Computed values

Formula	Method	Remark	Electronic permittivity of the film along the normal
TeO2(110) [P4_12_12] on NiSi2(111) [Fm-3m]	r2SCAN+rVV10	this method missed its lab check	5.02